According to PBEsol on r2SCAN geometries, an Os interstitial in IrO₂ (P4₂/mnm, #136) (remark: not checked against measurements; it pushes an atom of Ir off its site) has a heat of solution of Os from bulk osmium of 5.83 eV. At the LDA level, tetragonal (P42/nmc) HfO₂ co-doped with 3.12 at.% Sr and 3.12 at.% Mo (cation basis) (σ = 0, single SQS configuration, Hf₃₀SrMoO₆₄) (remark: the same calculation in r2SCAN+rVV10 missed its lab check; the tetragonal cell is distorted, and is tetragonal only on average) shows a total energy difference with respect to the polar Pca2_1 polymorph of 35.3 meV per formula unit. At the TASK level, Fe replacing Ga, plus added H, near the interface of an amorphous HfO₂ layer on amorphous InGaZnO₄ (depth in a-InGaZnO₄ = 2.9 Å, relative to interface 1) (remark: one site in one model; the glass itself may hold the carrier; not checked against measurements) shows a (+2/+1) charge transition level above the VBM of amorphous InGaZnO₄ of 0.00 eV. At the ωB97X-D3(BJ) level, the gas-phase ligand exchange AlH(CH3)2 + Al(N(CH3)2)3 → AlH(N(CH3)2)(CH3) + Al(N(CH3)2)2(CH3) shows a change in entropy from reactants to products at 298 K and 1 bar of 10.8 J/(mol K) and a change in zero-point energy on reaction of 2.9 kJ mol⁻¹.